DFT results

Compound & Symmetry & Case & Functional & Volume [Å³/atom] \\
\hline
MnFeInGa & #47 & - & r²SCAN & 16 \\
BaCa3Zn4Ge4 & C2/m & -2.4% uniaxial strain along [001] & GGA-PBEsol & 22 \\